Computed values

Compound; Space group; System; Functional; Remark; Result; observed
PtNi3Ge4; Pmc2_1; uniaxial [100] strain of +4.5%, laterally clamped; WC; -; "average DOS within approximately ±0.4 eV of the Fermi level 0.340 states/eV per atom; stress along the uniaxial loading direction (positive for tension) 7.853 GPa"; -
Hf2Ru5N7; C2/m; -; r2SCAN+SOC; -; average DOS within approximately ±0.4 eV of the Fermi level 0.398 states/eV per atom; -
HfMo2N3; P-6m2; +3% biaxial strain in the (10-10) plane, other dimensions held; GGA-PBE; -; "average DOS within approximately ±0.4 eV of the Fermi level 0.453 states/eV per atom; total energy per atom referenced to zero strain 43.92 meV per atom; average in-plane stress (tensile positive) 20.56 GPa"; -
Ge2Sn5C5; P3m1; at 1 GPa; GGA-PBEsol; -; average DOS within approximately ±0.4 eV of the Fermi level 0.270 states/eV per atom; -
TiTaNb2Co8; R3m; -3% biaxial strain in the (0001) plane; r2SCAN meta-GGA; -; "average DOS within approximately ±0.4 eV of the Fermi level 1.307 states/eV per atom; total energy per atom referenced to zero strain 37.50 meV per atom; average in-plane stress (tensile positive) -16.68 GPa"; -
RuFe2Pd; P4/mmm; -; GGA-PBEsol; doubtful; "average DOS within approximately ±0.4 eV of the Fermi level 1.264 states/eV per atom; max. atomic spin moment ms 2.824 μB"; -
Nb3CN2; C2/m; uniaxial strain ∥ [001]: +3.6%; r2SCAN meta-GGA; -; "average DOS within approximately ±0.4 eV of the Fermi level 0.375 states/eV per atom; total energy per atom referenced to zero strain 15.76 meV per atom; stress along the uniaxial loading direction (positive for tension) 12.23 GPa"; -
Sn2GeC5; P3m1; -; r2SCAN meta-GGA; -; average DOS within approximately ±0.4 eV of the Fermi level 0.139 states/eV per atom; -
Ti3VO8; Cmmm; -; GGA-PBE; doubtful; "average DOS within approximately ±0.4 eV of the Fermi level 0.283 states/eV per atom; spin polarization near EF 89.13 %"; -
TiIr3O8; C2/m; -; PBEsol+U; -; average DOS within approximately ±0.4 eV of the Fermi level 0.418 states/eV per atom; -
Mn3GaN; P4/mmm; constrained to the Mn3NiN lattice; GGA-PBEsol; doubtful: the cells may be in different spin or electronic states, so their differences needn't come from the stated change; "average DOS within approximately ±0.4 eV of the Fermi level 0.914 states/eV per atom; max. atomic spin moment ms 1.518 μB"; unstrained Mn3GaN (cubic, Pm-3m): ordered moment 2.34 μB (for Mn, 4.2 K)
Mn2PtGa; Pmmm; uniaxial strain ∥ [010]: -2%; GGA-PBEsol; -; "average DOS within approximately ±0.4 eV of the Fermi level 0.766 states/eV per atom; max. atomic spin moment ms 3.063 μB; total energy per atom referenced to zero strain 2.336 meV per atom; stress along the uniaxial loading direction (positive for tension) -2.677 GPa"; -
ZrMoN2; C2/m; biaxially strained by -1.6% in the (001) plane; DFT-LDA; doubtful: the average over energy may be far from the value at the Fermi level itself, and can even change the other way; average DOS within approximately ±0.4 eV of the Fermi level 0.390 states/eV per atom; -
TiMo3S4Se4; Pmm2; biaxially strained by +1% in the (010) plane; GFN1-xTB (tight binding); doubtful: it relaxed to a cell whose proportions differ from the given one's by over 8%; "average DOS within approximately ±0.4 eV of the Fermi level 0.388 states/eV per atom; total energy per atom referenced to zero strain -7.813 meV per atom; average in-plane stress (tensile positive) 1.480 GPa"; -
Ge5SnSiC5; Pm; -1% uniaxial strain along [010]; r2SCAN meta-GGA; -; average DOS within approximately ±0.4 eV of the Fermi level 0.126 states/eV per atom; -
Co7AuIn4; P2/m; -; r2SCAN+rVV10; -; "average DOS within approximately ±0.4 eV of the Fermi level 0.801 states/eV per atom; spin polarization near EF -58.42 %; max. atomic spin moment ms 2.243 μB"; -
Sr2Cu3InO7; Pmmm; P = 2 GPa; PBEsol+D3(BJ)+U; -; average DOS within approximately ±0.4 eV of the Fermi level 0.257 states/eV per atom; -
Nb5P6; P6_3/mcm; -; AM05; -; average DOS within approximately ±0.4 eV of the Fermi level 0.449 states/eV per atom; -
MoSiO4; Cmmm; -; GGA-PBE; -; "average DOS within approximately ±0.4 eV of the Fermi level 0.263 states/eV per atom; max. atomic spin moment ms 0.776 μB"; -
ordered PtSe1.75Te0.25; Cm; biaxially strained by -0.8% in the (001) plane; r2SCAN+D3(BJ); -; "average DOS within approximately ±0.4 eV of the Fermi level 0.254 states/eV per atom; total energy per atom referenced to zero strain 0.954 meV per atom; average in-plane stress (tensile positive) -0.818 GPa"; -
HfWTi2O8; C222; -; revPBE; -; "average DOS within approximately ±0.4 eV of the Fermi level 0.450 states/eV per atom; spin polarization near EF 66.30 %; max. atomic spin moment ms 0.654 μB"; -
W2C; Pbcn; -; r2SCAN meta-GGA; -; average DOS within approximately ±0.4 eV of the Fermi level 0.452 states/eV per atom; -
TaW3S8; Pmm2; -1% biaxial strain in the (010) plane; r2SCAN+D3(BJ); -; "average DOS within approximately ±0.4 eV of the Fermi level 0.206 states/eV per atom; total energy per atom referenced to zero strain 3.566 meV per atom; average in-plane stress (tensile positive) -3.088 GPa"; -
CoNi4Si10; I4/m; -; rSCAN; -; average DOS within approximately ±0.4 eV of the Fermi level 0.200 states/eV per atom; -
FePt2Ni9; P4/mmm; uniaxial strain ∥ [001]: -2%; GGA-PBE; -; "average DOS within approximately ±0.4 eV of the Fermi level 1.270 states/eV per atom; spin polarization near EF -54.30 %; max. atomic spin moment ms 2.896 μB; total energy per atom referenced to zero strain 2.396 meV per atom; stress along the uniaxial loading direction (positive for tension) -3.000 GPa"; -
NbMo3S8; P-6m2; +3% biaxial strain in the (0001) plane; PBE+D3(BJ); doubtful; average DOS within approximately ±0.4 eV of the Fermi level 0.196 states/eV per atom; -
TiRuIr2Si8; P2/m; P = 4 GPa; r2SCAN meta-GGA; -; average DOS within approximately ±0.4 eV of the Fermi level 0.331 states/eV per atom; -
AlB5N4As2; P3m1; constrained to the AlB5N4P2 lattice; r2SCAN meta-GGA; -; average DOS within approximately ±0.4 eV of the Fermi level 0.255 states/eV per atom; -
Ru3Fe3S8; R-3m; -; GGA-PBE; -; "average DOS within approximately ±0.4 eV of the Fermi level 1.024 states/eV per atom; spin polarization near EF -21.16 %; max. atomic spin moment ms 1.996 μB"; -
ordered NiP0.5As0.5; Amm2; -; GGA-PBEsol; -; "average DOS within approximately ±0.4 eV of the Fermi level 0.527 states/eV per atom; E_rel (reference: Amm2 ordering, 39% unlike pairs) 11.20 meV per atom"; -
LiVF4; I4_1md; biaxially strained by +2.4% in the (100) plane; GGA-PBEsol; doubtful; "average DOS within approximately ±0.4 eV of the Fermi level 0.506 states/eV per atom; spin polarization near EF 100 %"; -
ordered WSe0.25Te1.75; Pm; shear strain of +3.38% between the [001] and [010] directions; r2SCAN+rVV10; -; average DOS within approximately ±0.4 eV of the Fermi level 0.244 states/eV per atom; -